{"compound": "Y4Zr3O12", "space_group": "P-1", "method": "r2SCAN", "density-of-states mass of conduction electrons [m₀]": 8.6, "effective conduction band density of states (300 K) [cm^-3]": 6.3e+20, "splitting between the lowest and second-lowest conduction bands [eV]": 0.06, "hole effective mass [m₀]": 10, "density of states effective mass of holes [m₀]": 12, "valence band effective density of states Nv at room temperature [cm^-3]": 1.1e+21}